DFT results

PW6B95-D3(BJ)//ωB97X-D3(BJ) gives the gas-phase protolysis Hf(N(CH3)2)3Cp + N2H4 → Hf(N(CH3)2)3(NH2NH) + CpH (remark: the same calculation in ωB97M-V missed its lab check on transition metals' reaction enthalpies) a reaction enthalpy at 298 K of 63.3 kJ/mol. PBE0-D3(BJ)//ωB97X-D3(BJ) predicts that the gas-phase protolysis WH(CH3O)Cp2 + CH3OH → W(CH3O)2Cp2 + H2 (remark: the same calculation in ωB97M-V missed its lab check on transition metals' reaction enthalpies) has a reaction enthalpy at 298 K of 11.9 kJ/mol. PBE0-D3(BJ)//ωB97X-D3(BJ) predicts that the homogeneous gas reaction in which Co(CH2CHCH2)(CO)2 oxidatively adds CH3OH to afford CoH(CH2CHCH2)(CH3O)(CO)2 (remark: the same calculation in ωB97M-V missed its lab check on transition metals' reaction enthalpies; a species has a lower, rearranged form; the path may end in a higher isomer of the product) has a reaction enthalpy at 298 K of 73.3 kJ/mol. ωB97M-V//PBE0-D3(BJ) predicts that the gas-phase reaction CH2CNCCH → CHCNC + CH2 (remark: not checked against measurements) has a reaction enthalpy at 298 K of 401.7 kJ/mol. ωB97M-V//ωB97X-D3(BJ) gives the gas-phase reaction Hf(CH3CH(CH3)O)4 + SiH3NHSiH3 → Hf(CH3CH(CH3)O)3(N(SiH3)2) + CH3CH(CH3)OH (second reactant: a molecular model of an imide bridge; surface modeled: silicon nitride) (remark: not checked against measurements) a reaction enthalpy at 298 K of 38.3 kJ/mol, a Gibbs energy of reaction at 100 °C and 1 bar of 41.6 kJ/mol, a Gibbs energy of reaction at 200 °C and 1 bar of 41.5 kJ/mol, a Gibbs energy of reaction at 300 °C and 1 bar of 41.2 kJ/mol and a Gibbs energy of reaction at 400 °C and 1 bar of 40.8 kJ/mol. PW6B95-D3(BJ)//ωB97X-D3(BJ) gives the vapor-phase conversion of SiH2I2 and BBr3 into SiHBrI2 and BHBr2 by exchange of ligands (remark: not checked against measurements) a reaction enthalpy at 298 K of -23.2 kJ/mol. PBE0-D3(BJ)//ωB97X-D3(BJ) gives the gas-phase insertion reaction of SiF2 with ScBr3 giving Sc(SiBrF2)Br2 (remark: the same calculation in ωB97M-V missed its lab check on transition metals' reaction enthalpies; a species has a lower isomer; the bond is only partly broken in the product) a reaction enthalpy at 298 K of -90.7 kJ/mol. PBE0-D3(BJ)//ωB97X-D3(BJ) predicts that the homogeneous gas reaction in which RhCl(PF3) oxidatively adds H2S to afford RhH(SH)Cl(PF3) (remark: the same calculation in ωB97M-V missed its lab check on transition metals' reaction enthalpies) has a reaction enthalpy at 298 K of -115.1 kJ/mol. PW6B95-D3(BJ)//ωB97X-D3(BJ) predicts that the homogeneous gas reaction in which IrH(PF3)3 oxidatively adds SiH2Cl2 to afford IrH2(SiHCl2)(PF3)3 (remark: the same calculation in ωB97M-V missed its lab check on transition metals' reaction enthalpies) has a reaction enthalpy at 298 K of -155.8 kJ/mol. ωB97M-V//ωB97X-D3(BJ) predicts that the gas-phase abstraction Ni(EtCp)2 + CH3 → Ni(cyclo[C(CH2CH2)CHCHCHCH])(EtCp) + CH4 (remark: this method missed its lab check on transition metals' reaction enthalpies) has a reaction enthalpy at 298 K of -8.3 kJ/mol, a Gibbs energy of reaction at 100 °C and 1 bar of 2.9 kJ/mol, a Gibbs energy of reaction at 200 °C and 1 bar of 5.7 kJ/mol, a Gibbs energy of reaction at 300 °C and 1 bar of 8.5 kJ/mol and a Gibbs energy of reaction at 400 °C and 1 bar of 11.3 kJ/mol. ωB97M-V//ωB97X-D3(BJ) gives the gas-phase ligand exchange Ru(CH3)Cp(CO)2 + AlCl3 → RuCpCl(CO)2 + Al(CH3)Cl2 (remark: not checked against measurements) a reaction enthalpy at 298 K of 34.3 kJ/mol, a Gibbs energy of reaction at 100 °C and 1 bar of 26.3 kJ/mol, a Gibbs energy of reaction at 200 °C and 1 bar of 24.6 kJ/mol, a Gibbs energy of reaction at 300 °C and 1 bar of 23.0 kJ/mol and a Gibbs energy of reaction at 400 °C and 1 bar of 21.5 kJ/mol. PBE0-D3(BJ)//ωB97X-D3(BJ) gives the vapor-phase conversion of Si(CH3)4 and NH2 into Si(CH2)(CH3)3 and NH3 by an abstraction mechanism a reaction enthalpy at 298 K of -23.2 kJ/mol.